According to rev-vdW-DF2, BiGaGe2Te5 (No. 156) ((0001) biaxial strain, ε = -3%) has a length of lattice vector a of 4.092 Å, a lattice parameter c of 17.45 Å, a density of 6.970 g/cm3, an avg. NN distance rNN of 2.911 Å, a minimum first-shell coordination distance d_min of Ga of 2.746 Å and a maximum distance from Ga to its first-shell neighbors of 3.057 Å.

At the r2SCAN level, ordered Mg0.4Cd0.2Zn0.4S (No. 44) (remark: without LO-TO splitting) shows an ω_max(Γ) of 397 cm-1.